DFT results

Formula; Case; Theory; Remark; Stable charge across the gap of Ge [e]
non-defect Ge–Ge bond near the interface of Ge(001) covered by GeO2; 0.8 Å into the Ge from interface 2, at a site bonded to 3 Ge + 1 O; HISS; "one site in one model; shallow levels aren't counted"; 0.00